Computed values

Task: estimate the HSEsol result for ordered Mg0.25Zn0.75F2 [Immm].
Answer: computed maximum bandgap in the neighbourhood of the Fermi energy 6.548 eV and computed energy separation between the highest filled and lowest empty states 6.548 eV

Q: What does r²SCAN give for the Cu1 Ni1 Zn2 (110) surface [Pmmm] (10.4 Å film)?
A: The average DOS within approximately ±0.2 eV of the Fermi level is 0.414 states/eV per atom.

Task: estimate the GFN1-xTB (tight binding) result for ordered GaP0.8Sb0.2 [Imm2].
Answer: cell volume per atom 23.6 Å^3/atom

Task: estimate the r²SCAN result for B8 Sc3 Y1 [P6/mmm].
Answer: cell volume per atom 10.6 Å^3/atom